Simulation summary

PBE run on TiNbSi4 (110) (F222), 8.3 Å thick film (remark: doubtful: it includes the strain energy of another functional's geometry) finished: surface energy = 2.38 J/m²
RPBE run on B11 TiAg (100), 7.2 Å thick film (remark: doubtful: it includes the strain energy of another functional's geometry) finished: surface energy = 1.47 J/m²
PBEsol run on PtPdGeSi (Pmn21), (100) surface, 8.9 Å film finished: surface energy = 1.55 J/m²
SevenNet-0 (machine-learned potential) run on MnTe (P63/mmc), (11-20) surface, 4.0 Å film finished: surface energy = 0.15 J/m²
PBE run on WSn2 (P6222), (0001) surface, 15.0 Å film finished: surface energy = 0.79 J/m²
PBE run on Ti2NO (R-3m), (11-20) surface, 7.5 Å film (remark: doubtful: it includes the strain energy of another functional's geometry) finished: surface energy = 2.31 J/m²
LDA run on ordered Hf0.5Ti0.5N (11-20) (P-6m2), 6.0 Å thick film finished: surface energy = 3.11 J/m²
PBEsol run on InGaNAs (11-20) (P3m1), 3.8 Å thick film finished: surface energy = 0.50 J/m²
rev-vdW-DF2 run on ordered Al0.75In0.25As0.25Sb0.75 (11-20) (R3m), 8.7 Å thick film (remark: doubtful: it includes the strain energy of another functional's geometry) finished: surface energy = 0.87 J/m²
PET-OMat-S (machine-learned potential) run on ordered Sn0.5Ge0.5S0.5Te0.5 (010) (Cm), 4.2 Å thick film finished: surface energy = 0.16 J/m²
LDA run on ReSTe (001) (F-43m), 15.1 Å thick film (remark: doubtful: it includes the strain energy of another functional's geometry) finished: surface energy = 0.82 J/m²
PBEsol run on Sr2MoRuO6 (I4/m), (100) surface, 11.2 Å film (remark: doubtful: it includes the strain energy of another functional's geometry) finished: surface energy = 1.39 J/m²
r2SCAN run on HfMoN2 (11-20) (P-6m2), 3.6 Å thick film finished: surface energy = 1.59 J/m²
r2SCAN run on CoAl (R-3m), (10-10) surface, 5.4 Å film (remark: doubtful: it includes the strain energy of another functional's geometry) finished: surface energy = 1.75 J/m²
PBE run on LaZnSbO (100) (P4/nmm), 4.2 Å thick film finished: surface energy = 0.53 J/m²
SevenNet-l3i5+D3(BJ) (machine-learned potential) run on LiNbO3-type MgSiO3 (11-20), 9.7 Å thick film finished: surface energy = 1.63 J/m²
PBEsol run on ordered CdS0.25Se0.25Te0.5 (010) (Cm), 4.4 Å thick film finished: surface energy = 0.24 J/m²
PBEsol run on C11b MoSi2 (110), 11.3 Å thick film finished: surface energy = 2.44 J/m²
PET-OMat-S (machine-learned potential) run on CoCu (P-6m2), (11-20) surface, 9.9 Å film finished: surface energy = 1.96 J/m²
SevenNet-l3i5 (machine-learned potential) run on thortveitite-type In2Ge2O7 (110), 10.6 Å thick film finished: surface energy = 0.74 J/m²
LDA run on wurtzite MgTe (P63mc), (10-10) surface, 8.0 Å film (remark: doubtful: it includes the strain energy of another functional's geometry) finished: surface energy = 0.41 J/m²
PET-OMat-S (machine-learned potential) run on hexagonal MnSb (10-10), 3.5 Å thick film finished: surface energy = 0.75 J/m²
LDA run on Cd2MgSe3 (I-4m2), (100) surface, 6.4 Å film (remark: doubtful: it includes the strain energy of another functional's geometry) finished: surface energy = 0.50 J/m²
PET-OMat-S+D3(BJ) (machine-learned potential) run on wurtzite CdS (11-20), 6.2 Å thick film finished: surface energy = 0.54 J/m²
PBEsol run on SnPbSi4Ge6 (010) (Cm), 18.3 Å thick film finished: surface energy = 1.09 J/m²
PBE run on WC-type ZrS (11-20), 8.6 Å thick film finished: surface energy = 1.69 J/m²
r2SCAN run on SrGaAl2As (11-20) (P3m1), 8.5 Å thick film finished: surface energy = 0.63 J/m²
WC run on Na3ClI2 (P-3m1), (11-20) surface, 8.8 Å film (remark: doubtful: it includes the strain energy of another functional's geometry) finished: surface energy = 0.20 J/m²
r2SCAN+D3(BJ)-ATM run on argutite (GeO2), (110) surface plane, 15.7 Å thick film finished: surface energy = 1.37 J/m²
PBEsol run on B11 ZrAg (P4/nmm), (100) surface, 8.6 Å film finished: surface energy = 1.85 J/m²
PBEsol run on MgFeF4 (100) (Cmmm), 10.0 Å thick film finished: surface energy = 0.56 J/m²
r2SCAN+rVV10 run on CoPtGe2 (Pmn21), (100) surface, 5.4 Å film (remark: doubtful: it includes the strain energy of another functional's geometry) finished: surface energy = 1.84 J/m²